First-principles data

NbPO5 [P4/nmm]; DFT (PBEsol); minimum optical phonon frequency ω$_{min}$ at the Γ point (imaginary modes negative): 30.44 cm⁻¹
Fr$_{2}$NaTlF$_{6}$ [Fm$\bar{3}$m]; HSE06 hybrid DFT; minimum optical phonon frequency ω$_{min}$ at the Γ point (imaginary modes negative): 53.62 cm⁻¹
Mo$_{2}$IrNi [Cmmm]; DFT (PBEsol); minimum optical phonon frequency ω$_{min}$ at the Γ point (imaginary modes negative): 89.42 cm⁻¹; EPC constant λ: 0.525; electron MFP at 300 K: 5.824 nm
arsenic triselenide [C2/m], uniaxial [100] strain of -1.5%; rVV10; minimum optical phonon frequency ω$_{min}$ at the Γ point (imaginary modes negative): 45.29 cm⁻¹
Al$_{7}$P$_{2}$As$_{4}$Sb [R3m]; r2SCAN meta-GGA; minimum optical phonon frequency ω$_{min}$ at the Γ point (imaginary modes negative): 39.90 cm⁻¹; mean phonon thermal conductivity κ$_{ph}$ at a temperature of 300 K: 37.41 W m-1 K-1; 300 K lattice thermal conductivity (LTC) transverse to the c axis: 45.69 W m-1 K-1; c-axis κ$_{lat}$ at 300 K: 20.86 W m-1 K-1; average κ$_{L}$ at 300 K (isotopically pure): 37.63 W m-1 K-1
tantalum digermanide [I4/mmm]; HSE06 hybrid DFT; minimum optical phonon frequency ω$_{min}$ at the Γ point (imaginary modes negative): 166.2 cm⁻¹
InGa$_{3}$P$_{2}$As$_{2}$ [P3m1], pressurized to 1 GPa; GFN1-xTB (tight binding); minimum optical phonon frequency ω$_{min}$ at the Γ point (imaginary modes negative): 32.96 cm⁻¹
Cs$_{4}$AuCuAs$_{2}$ [C2/m], pressurized to 8 GPa; r2SCAN meta-GGA; minimum optical phonon frequency ω$_{min}$ at the Γ point (imaginary modes negative): 57.80 cm⁻¹
chalcopyrite ZnGeSb2 [I-42d], -3% biaxial strain in the (001) plane; DFT-LDA; minimum optical phonon frequency ω$_{min}$ at the Γ point (imaginary modes negative): 47.87 cm⁻¹
LaCuSi [P6$_{3}$/mmc], -4.5% uniaxial deformation along [11$\bar{2}$0], cell otherwise fixed; r2SCAN meta-GGA; minimum optical phonon frequency ω$_{min}$ at the Γ point (imaginary modes negative): 78.21 cm⁻¹
Hg$_{5}$S$_{2}$SeTe$_{2}$ [R3m]; r2SCAN meta-GGA; minimum optical phonon frequency ω$_{min}$ at the Γ point (imaginary modes negative): 14.97 cm⁻¹
ZrRuRhZn [Pmmm]; SevenNet-l3i5 (machine-learned potential); minimum optical phonon frequency ω$_{min}$ at the Γ point (imaginary modes negative): 123.5 cm⁻¹